First-principles data

r²SCAN+rVV10 gives La2S2Te in Immm, no. 71 a calculated direct gap Eg^dir of 2.52 eV and a calculated electronic band gap Eg with SOC included of 2.25 eV.

r²SCAN+U predicts that rhombohedral cobalt hexafluorozirconate has a mean Co spin moment together with the spin it induces in its surroundings of 3 μB.

r2SCAN meta-GGA predicts that Fe8Ir in I4/mmm, no. 139 has a σ_abs/V for a small spherical nanoparticle in water at λ = 400–700 nm of 14 μm²/μm³ and a σ_abs/V for a small spherical nanoparticle in water at λ = 700–1350 nm of 5.2 μm²/μm³.

r2SCAN meta-GGA predicts that CuIrMg2 in Fm-3m, no. 225 has a real permittivity ε′ at 633 nm of -13 and an imaginary part of the relative permittivity at 633 nm of 15.

r2SCAN meta-GGA predicts that Sc3Zr5N8 in R-3m has a real permittivity ε′ at 633 nm of -7.3 and an imaginary part of the relative permittivity at 633 nm of 1.2.

r²SCAN+rVV10 gives C8H16Ba2O14 in P-1, no. 2 an electric field gradient (EFG) Vzz at barium nuclei of -3.66 ×10²¹ V/m², an asymmetry parameter of the electric field gradient at Ba of 0.56, a Ba NQCC (absolute value) of 20.9 MHz and a max. NQR freq. (Ba) of 11.0 MHz.

r²SCAN+U gives Ba2F10V3 in C2/m, no. 12 a second-order elastic constant C11 of 129 GPa, a second-order elastic constant C12 of 58.1 GPa, a second-order elastic constant C13 of 44.0 GPa, a second-order elastic constant C22 of 103 GPa, a second-order elastic constant C23 of 53.7 GPa and a second-order elastic constant C33 of 104 GPa.

r2SCAN meta-GGA predicts that Mg2O12Zr5 in P-1, no. 2 has a second-order elastic constant C11 of 258 GPa, a second-order elastic constant C12 of 158 GPa, a second-order elastic constant C13 of 134 GPa, a second-order elastic constant C22 of 271 GPa, a second-order elastic constant C23 of 137 GPa and a second-order elastic constant C33 of 275 GPa.